Computed values

Crystal	Space group	Case	Functional	Remark	Result
BaSiN2	Cmce	O on N's site, site 8f at 0 0.1 0.42	r²SCAN with HSE06 band edges	-	zero-phonon transition energy for hole capture by the q = -1 defect 2.79 eV; structural relaxation energy after a defect of charge -1 captures a hole 0.99 eV; mean phonon energy E<sub>ph</sub> for capture of a hole by the -1 charge state 64 meV; lower bound on the HR factor for hole capture at charge -1 15.6; classical energy barrier for hole capture by multiphonon emission at charge -1 0.82 eV; luminescence peak if a centre of charge -1 captures a hole radiatively 1.80 eV
V7Ge	Pm-3	(110) surface, ending in 2 V over 2 V and 2 V	r²SCAN	-	work function φ 3.8 eV
BeTe0.969S0.031	F-43m	random alloy	HSE	-	computed band gap with SOC 2.41 eV; computed band-gap bowing 1.70 eV
zinc-blende boron nitride	-	Ge hopping between interstitial positions, q=0	CCSD(T) embedded in RPA+	The region's orbitals weren't clearly set apart from the rest in both structures, so the two regions may not be alike; this method missed its lab check	3D migration barrier 6.13 eV